Computed values

Formula  System  Functional  Remark  XPS chemical shift of Al 2p3/2 from the substrate component [eV]  Al 2p3/2 CLS in the initial-state approximation, relative to the substrate peak [eV]  Final-state contribution to the Al 2p3/2 core-level shift relative to the substrate peak [eV]
pristine (0001) facet of α-phase Al2O3  surface Al atom (bonded to 3 O, and to N of the adsorbate; 0.6 Å above the adsorbate-free surface's top heavy atom; one of 2 alike) beside reacted SiMe2(NMe2)2 (split into C4H12NSi (on Al and O) and C2H6N (on Al)), 0.73 nm⁻² coverage  r2SCAN ΔSCF on r2SCAN+rVV10 geometries  its lab check passed, but had no case like this; other products may be lower  -0.80  -1.04  0.24